r²SCAN run on zinc aluminum sulfide (Fd-3m), (310) surface plane finished: surface energy = 0.71 J/m²
r²SCAN run on SrCaGa4 (P6/mmm), (10-12) surface finished: surface energy = 0.88 J/m²
r2SCAN+rVV10 run on CsAg (Fm-3m), (100) surface plane finished: surface energy = 0.14 J/m²
r²SCAN run on LaAcAl2O6 (P4/mmm), (110) surface finished: surface energy = 1.57 J/m²
r²SCAN run on copper sesquioxide (Fdd2), (111) surface plane finished: surface energy = 0.88 J/m²
r2SCAN+rVV10 run on Cs2BaIr (Cmcm), (023) surface plane finished: surface energy = 0.21 J/m²
r²SCAN run on BiSn4PTe4 (I4/m), (001) surface plane finished: surface energy = 0.19 J/m²
r2SCAN+rVV10 run on Ti2Co2SnTe (I-42d), (100) surface plane, spin polarization neglected (remark: may be polar) finished: surface energy = 2.31 J/m²
r²SCAN run on LSAO (I4mm), (100) surface plane finished: surface energy = 1.39 J/m²
r2SCAN+rVV10 run on Mg2CuAgSb2 (I-4c2), (001) surface plane finished: surface energy = 0.69 J/m²
PBEsol run on BaAg4Cd (P6/mmm), (10-11) surface plane finished: surface energy = 0.67 J/m²
r2SCAN+rVV10 run on InGe2As (Pmm2), (010) surface plane finished: surface energy = 0.69 J/m²